Task: estimate the binary-encounter-Bethe (BEB) theory on Hartree-Fock orbitals with an ωB97M-V threshold result for gaseous GaMe2Ph (name: dimethyl(phenyl)gallium) (remark: not checked against measurements).
Answer: electron-impact ionization rate coefficient (Maxwellian electrons, kT = 2 eV) 7.1e-16 m³/s, electron-impact ionization rate coefficient (Maxwellian electrons, kT = 3 eV) 5.1e-15 m³/s, electron-impact ionization rate coefficient (Maxwellian electrons, kT = 5 eV) 3e-14 m³/s and electron-impact ionization rate coefficient (Maxwellian electrons, kT = 10 eV) 1.5e-13 m³/s

Task: estimate the binary-encounter-Bethe (BEB) theory on Hartree-Fock orbitals with an ωB97M-V threshold result for gaseous SrO (name: strontium monoxide) (remark: not checked against measurements).
Answer: electron-impact ionization rate coefficient (Maxwellian electrons, kT = 2 eV) 2.7e-15 m³/s, electron-impact ionization rate coefficient (Maxwellian electrons, kT = 3 eV) 1.1e-14 m³/s, electron-impact ionization rate coefficient (Maxwellian electrons, kT = 5 eV) 3.7e-14 m³/s and electron-impact ionization rate coefficient (Maxwellian electrons, kT = 10 eV) 1.1e-13 m³/s

Task: estimate the binary-encounter-Bethe (BEB) theory on Hartree-Fock orbitals with an ωB97M-V threshold result for gaseous BCl2(NMe3) (name: dichloro(trimethylamine)boron) (remark: not checked against measurements).
Answer: electron-impact ionization rate coefficient (Maxwellian electrons, kT = 2 eV) 1.1e-15 m³/s, electron-impact ionization rate coefficient (Maxwellian electrons, kT = 3 eV) 5.6e-15 m³/s, electron-impact ionization rate coefficient (Maxwellian electrons, kT = 5 eV) 2.8e-14 m³/s and electron-impact ionization rate coefficient (Maxwellian electrons, kT = 10 eV) 1.3e-13 m³/s

Q: What does binary-encounter-Bethe (BEB) theory on Hartree-Fock orbitals with an ωB97M-V threshold give for gaseous Si(OH)(OEt)2 (name: diethoxo(hydroxo)silicon) (remark: not checked against measurements)?
A: The electron-impact ionization rate coefficient (Maxwellian electrons, kT = 2 eV) is 4.3e-16 m³/s, the electron-impact ionization rate coefficient (Maxwellian electrons, kT = 3 eV) is 2.9e-15 m³/s, the electron-impact ionization rate coefficient (Maxwellian electrons, kT = 5 eV) is 1.9e-14 m³/s and the electron-impact ionization rate coefficient (Maxwellian electrons, kT = 10 eV) is 1.1e-13 m³/s.